Calculated properties

Within DFT-PBEsol, the (001) surface of WTiO4 (P21/c) (4.9 Å film) is found to have a surface formation energy of 1.02 J m-2. Within PW91, the L12 lanthanum tristannide (111) surface (Pm-3m) (10.9 Å film) (remark: doubtful: it includes the strain energy of another functional's geometry) is found to have a surface formation energy of 0.46 J m-2.